First-principles data

the gas-phase dissociation La(NH2)2⁺ → La(NH2) + NH2⁺ was studied in ωB97M-V//ωB97X-D3(BJ) (remark: not checked against measurements), where its ΔE_diss(0 K) equals 10.14 eV.

Within ωB97M-V//ωB97X-D3(BJ), the gas-phase dissociation AsH(vinyl)⁺ → As(vinyl) + H⁺ (remark: not checked against measurements) is found to have a ΔE_diss(0 K) of 8.29 eV.

the gas-phase dissociation SbMe2⁻ → SbMe + CH3⁻ was studied in ωB97M-V//ωB97X-D3(BJ) (remark: not checked against measurements), where its ΔE_diss(0 K) equals 3.08 eV.

Within ωB97M-V//ωB97X-D3(BJ), the gas-phase dissociation GeCl3(dmae)⁻ (rearranged) → GeCl2(dmae) + Cl⁻ (dmae: 2-dimethylaminoethoxo) (remark: not checked against measurements) is found to have a ΔE_diss(0 K) of 1.53 eV.

the gas-phase dissociation GaEt3⁺ → GaEt2⁺ + C2H5 was studied in ωB97M-V//ωB97X-D3(BJ) (remark: not checked against measurements), where its ΔE_diss(0 K) equals 0.80 eV.

Within ωB97M-V//ωB97X-D3(BJ), loss of Cl⁻ from gaseous InCl2(OH2)⁻ to give InCl(OH2) (remark: not checked against measurements) is found to have a ΔE_diss(0 K) of 1.72 eV.

Within ωB97M-V//ωB97X-D3(BJ), the gas-phase dissociation SnH(NMe2)2⁺ → Sn(NMe2)2⁺ + H (remark: not checked against measurements) is found to have a ΔE_diss(0 K) of 1.97 eV.

Within ωB97M-V//ωB97X-D3(BJ), the gas-phase dissociation GaMe(hfac)⁺ → GaMe⁺ + hfac (hfac: hexafluoroacetylacetonato) (remark: not checked against measurements) is found to have a ΔE_diss(0 K) of 4.38 eV.

loss of F⁻ from gaseous WH2F⁻ to give WH2 was studied in ωB97M-V//ωB97X-D3(BJ) (remark: not checked against measurements), where its ΔE_diss(0 K) equals 3.54 eV.

the gas-phase dissociation BCl(OtBu)⁻ (in loosely held pieces) → BCl⁻ + OtBu was studied in ωB97M-V//ωB97X-D3(BJ) (remark: not checked against measurements), where its ΔE_diss(0 K) equals 5.65 eV.

the gas-phase dissociation IrCp(CO)(OH2)⁺ → IrCp(CO)⁺ + H2O was studied in ωB97M-V//ωB97X-D3(BJ) (remark: not checked against measurements), where its ΔE_diss(0 K) equals 1.56 eV.

Within ωB97M-V//ωB97X-D3(BJ), the gas-phase dissociation NbF5(C2H4)⁺ (in loosely held pieces) → NbF5⁺ + C2H4 (remark: not checked against measurements; DFT may falsely share the charge between the ion's pieces) is found to have a ΔE_diss(0 K) of 3.52 eV.

Within ωB97M-V//ωB97X-D3(BJ), the gas-phase dissociation WCl5(OH2)⁻ → WCl5⁻ + H2O (remark: not checked against measurements) is found to have a ΔE_diss(0 K) of 0.60 eV.

Within ωB97M-V//ωB97X-D3(BJ), La(SH)2⁺ → SH⁺ + La(SH) (gas phase) (remark: not checked against measurements; spin-contaminated) is found to have a ΔE_diss(0 K) of 8.56 eV.

Within ωB97M-V//ωB97X-D3(BJ), Rh(CO)3(NO)⁺ → NO⁺ + Rh(CO)3 (gas phase) (remark: not checked against measurements; far from the other functionals) is found to have a ΔE_diss(0 K) of 3.22 eV.

Within ωB97M-V//ωB97X-D3(BJ), the gas-phase dissociation NH2Br⁺ → NHBr⁺ + H (remark: not checked against measurements; a ground state's spin is unsure) is found to have a ΔE_diss(0 K) of 4.80 eV.

Within ωB97M-V//ωB97X-D3(BJ), loss of CO from gas-phase W(CO)3(NH3)⁺ to form W(CO)2(NH3)⁺ (remark: not checked against measurements; far from the other functionals) is found to have a ΔE_diss(0 K) of 1.99 eV.

the gas-phase dissociation Si(NMe2)2(OiPr)⁺ → Si(NMe2)(OiPr) + NMe2⁺ was studied in ωB97M-V//ωB97X-D3(BJ) (remark: not checked against measurements; a ground state's spin is unsure; the ion is taken intact, though it has a lower isomer), where its ΔE_diss(0 K) equals 5.51 eV.

Within ωB97M-V//ωB97X-D3(BJ), the unimolecular decomposition MoSF4⁻ → S + MoF4⁻ in vacuum (remark: not checked against measurements; unsure, as CCSD(T) disagrees) is found to have a ΔE_diss(0 K) of 4.31 eV.

the gas-phase dissociation GaMe2(OPh)⁺ → GaMe2⁺ + OPh was studied in ωB97M-V//ωB97X-D3(BJ) (remark: not checked against measurements), where its ΔE_diss(0 K) equals 1.86 eV.

the gas-phase reaction ZrF3(OH)⁻ → ZrF3 + OH⁻ was studied in ωB97M-V//ωB97X-D3(BJ) (remark: not checked against measurements), where its ΔE_diss(0 K) equals 4.02 eV.

Within ωB97M-V//ωB97X-D3(BJ), the gas-phase dissociation aniline⁺ → C6H6N⁺ (SMILES [NH]c1ccccc1) + H (remark: not checked against measurements) is found to have a ΔE_diss(0 K) of 4.27 eV.

Within ωB97M-V//ωB97X-D3(BJ), the reaction SF⁺(g) → S⁺(g) + F(g) (remark: not checked against measurements) is found to have a ΔE_diss(0 K) of 3.98 eV.

Within ωB97M-V//ωB97X-D3(BJ), Hf(SH)3⁺ → SH⁺ + Hf(SH)2 (gas phase) (remark: not checked against measurements) is found to have a ΔE_diss(0 K) of 7.20 eV.